First-principles data

| Formula | Symmetry | measured | Functional | Remark | Result |
|---|---|---|---|---|---|
| hexagonal CSi₃ | P-6m2 | - | GGA-PBEsol | - | D(E) averaged from about 0.2 eV below to about 0.2 eV above E_F 0.252 states/eV per atom |
| monoclinic CuZnPb₄O₆ | C2/m | - | SevenNet-l3i5 (machine-learned potential) | doubtful: it relaxed to a cell whose proportions differ from the given one's by over 8% | heat of formation -0.9 eV/atom |
| CaF2 | P-62m | CaF2 (Fm-3m): density = 3.18 g/cm³ (natural) | r2SCAN meta-GGA | - | density 3.566 g/cm3; average nearest-neighbor distance 2.339 Å; lattice constant a 6.007 Å; c-axis length 3.490 Å; average distance from the Ca site to its 9 nearest neighbors 2.415 Å |
| orthorhombic Sn₈AgIn | C222 | - | MS-B86bl | - | heat of formation 0.0 eV/atom |